First-principles data

Co3Nb2Pt in R-3m, -1% [1-100] uniaxial strain by DFT-r2SCAN → volume 13.4 A^3/atom